Computed values

an adatom of Pt on free-standing monolayer 1T-ZrSe2
functional: dielectric-dependent range-separated hybrid r2SCAN
remark: a charge is only barely stable
ground-state charge for electron chemical potential at midgap: 0.00 e
highest accessible stable charge state q: 2 e
lower limit of the stable charge-state range: -2 e

HCO adsorbed on Ru(10-15) precovered with 8.9 O per nm², 1.35 nm² cell
functional: RPBE//rev-vdW-DF2
remark: the same calculation in rev-vdW-DF2 missed its lab check on clean surfaces; the layer rearranges into a higher form than its reference, and a lower one may exist; the search may have missed a lower arrangement of the layer
formation energy relative to CH4(g), H2O(g) and H2(g): 2.10 eV
adsorption energy difference from the bare surface (positive if weaker): 0.58 eV

a 4-atom Fe cluster on monolayer 1T-HfS2, unreacted with the surface
functional: r2SCAN+rVV10
remark: this method missed its lab check
energy difference between heaped or upright and flat-lying structures (former minus latter): 0.57 eV

β-Si3N4(0001) covered with NH2 (6.0 nm⁻²) and NH (6.0 nm⁻²), band of the bend of NH bonded to two Si (the 3rd highest in wavenumber of 4 such; one mode per cell) at the reacting site after the step N-H* + SiCl4 → N-SiCl3* + HCl, A_cell = 1.5 nm²
functional: PBEsol
remark: not checked against measurements; the product may have lower forms; rough, from few k-points
infrared intensity per cell, sum of the two in-plane polarizations: 240 km/mol

shorted metal-ferroelectric-metal structure of Pca2_1 ZrO2(001) with Mo(110) as top and bottom electrodes, 8 cation planes thick, bcc Mo strained to fit the film, abrupt single-domain model, polarization counted from cubic fluorite, with 1/2 O removed for each outermost cation at its top interface, at the top electrode
functional: PBEsol with a finer k-mesh on r2SCAN+rVV10 geometries
remark: the same calculation in r2SCAN+rVV10 missed its lab check; includes any change in the interface's bonding
change in the interfacial barrier EC − EF on ferroelectric switching (P away from minus toward the electrode): 0.26 eV

pseudomorphic Al0.25Ga0.75N layer on a GaN(0001) substrate, Ga atom (bonded to 3 N at 1.96 to 2.00 Å; 1.9 Å from the defect's centre; 3.5 Å into the Al0.25Ga0.75N from the interface at the N face (000-1) of GaN) at an N vacancy (charge 0; spin moment 1 μB; 4.1 Å into the Al0.25Ga0.75N from the interface at the N face (000-1) of GaN) in a stack
functional: PBEsol ΔSCF on HSE06 geometries
remark: atoms' shifts narrowly missed their lab check; one small model of the interface; the alloy is an ordered stand-in; includes this model's interface dipole
initial-state term of the Ga 2p XPS chemical shift, measured from the mean peak position within the GaN layer of the defect-free model: 0.34 eV
Ga 2p final-state shift vs. the average peak position in the interior of the pristine GaN: -0.56 eV

h-BN (space group P6_3/mmc, no. 194), antisite B on the N sublattice (BN), overall spin moment 0 μB when the defect charge is 0, 1 μB when it is -1
functional: HISS
remark: such barriers missed their lab check, and real ones can be far lower
activation barrier for capture of an electron at charge 0, Marcus model: 2.38 eV

vacancy-compensated Gd-doped Pca2₁ ZrO2, Gd on 12.5% of cation sites and vacancies on 3.12% of O sites, (001) film, biaxial strain ε = +2%, one quasi-random cation arrangement in a Zr28Gd4O62 cell
functional: r2SCAN+rVV10
remark: a more distorted form of the stress-free polar phase is lower
cell volume per cation: 35.89 Å^3
mean polar displacement of the anions from their fluorite sites: 0.232 Å
σ∥ (mean in-plane stress, tensile positive): 7.3 GPa

transition state of the gas-phase reaction MoH2Cp2 + Si(OCH3)(OSiH3)3 → MoH2(CH3O)Cp + Si(OSiH3)3(cyclo[CHCHCHCHCH]), singlet path; second reactant: a molecular model of a methoxy group; surface modeled: silica
functional: ωB97X-D3(BJ)
forming Si–C bond length: 2.23 Å
MBO(Si···C) for the bond being formed: 0.48

La-doped t-HfO2 (P42/nmc, 6.25% cation substitution, 1.56% of O sites vacant for charge compensation, dopants filling successive cation planes normal to the polar-phase c axis), Hf30La2O63 supercell, cell shape and volume relaxed to zero stress
functional: r2SCAN+rVV10
remark: the tetragonal cell is distorted, and is tetragonal only on average
mean bond length around La: 2.456 Å
mean bond length around Hf: 2.135 Å

clean (110) surface of GaAs, reaction PH3(g) → PH2* + H* (dissociative adsorption; PH2 goes to the In atom and H to the As atom) at two bonded surface atoms (bare In and bare As), lateral cell area of 1.35 nm²
functional: RPBE//r2SCAN+rVV10
remark: r2SCAN+rVV10 missed its lab check on barriers; the adsorbed state is at another site
ΔE‡ (from the adsorbed state): 1.43 eV

amorphous In-Ga-Zn-O (In:Ga:Zn = 1:3:6), O atom (bonded to 1 In and 3 Zn; to 1 In, 1 Ga and 2 Zn without the defect; 3.96 Å from the defect) at an O vacancy (charge +2; the missing O was bonded to 1 Ga and 2 Zn; nearest metals Zn at 2.3 Å, Zn at 2.4 Å, Zn at 2.9 Å, Ga at 3.0 Å and Ga at 3.1 Å)
functional: r²SCAN
remark: not checked against measurements; a learned potential made the glass; includes a lasting rearrangement of the glass; without the cell's charged background, about 0.2 eV higher per unit of positive charge; with the core hole its sign may differ
ΔEB(O 1s, initial state) with respect to the pristine-film O average: -0.40 eV
ΔEB(O 1s, initial state) with respect to the same site in the defect-free cell: 0.18 eV

isolated Hf adatom at the B-type step (triangular microfacet) on Rh(111)
functional: RPBE
remark: the same calculation in r2SCAN+rVV10 missed its lab check on metal adatoms
step-foot adsorption energy, E_ads = E(slab+atom) − E(slab) − E(atom): -7.658 eV

H-terminated 4H-SiC(0001) (one H per top Si) with 6.1 H per nm² replaced by Cl, A = 0.98 nm² per surface cell
functional: r2SCAN+rVV10
remark: on the hexagonally stacked one of this polytype's two terraces
no. of broken back bonds (whole cell): 0

vapor-phase exchange reaction [Ta(N(CH3)2)5] + Al(CH3)3 → [Ta(N(CH3)2)4(CH3)] + [Al(N(CH3)2)(CH3)2]
functional: collision-limit rate theory on PBE0-D3(BJ)//ωB97X-D3(BJ)
remark: not checked against measurements; no saddle was found, and the real rate may be far lower
upper bound on log10(k∞/cm³ molecule⁻¹ s⁻¹) at 100 °C: -9.6
upper bound on log10(k∞/cm³ molecule⁻¹ s⁻¹) at 200 °C: -9.5
upper bound on log10(k∞/cm³ molecule⁻¹ s⁻¹) at 300 °C: -9.5
upper bound on log10(k∞/cm³ molecule⁻¹ s⁻¹) at 400 °C: -9.4

As on Ga's site with added H near the interface of Al2O3 on As-terminated In0.5Ga0.5As(001), 5.5 Å beneath the top (001) surface of In0.5Ga0.5As, As-terminated, in contact with Al2O3, interface 1
functional: HSE06
remark: one site in one model
total spin magnetization in charge state -1: 0.00 μ_B